DFT results

Within GGA-PBE, monoclinic ordered Sn0.5Ge1.5SiN4 in Pm (+1% biaxial strain parallel to (001)) is found to have a theoretical direct gap E_g,dir of 2.005 eV.
α-MgH2 in P42/mnm was studied in GW (G0W0 from PBE), where its theoretical direct gap E_g,dir equals 6.771 eV.